Simulation summary

formula; space group; system; functional; cell volume per atom [Å^3/atom]
monoclinic NiTiZr₂Si₄; Pm; (100)-plane biaxial strain: -4.5%; MACE-MPA-0 (machine-learned potential); 14.7